Calculated properties

With r²SCAN, we obtain for AgInS2 (AIS) [No. 166] a mean Bader basin volume V_Bader of Ag of 28.5 Å^3, a mean Bader basin volume V_Bader of In of 15.0 Å^3 and a mean Bader basin volume V_Bader of S of 26.3 Å^3.

With r²SCAN, we obtain for SnGa3Pt12 [No. 123] a mean Bader basin volume V_Bader of Pt of 16.7 Å^3, a mean Bader basin volume V_Bader of Ga of 10.3 Å^3 and a mean Bader basin volume V_Bader of Sn of 13.3 Å^3.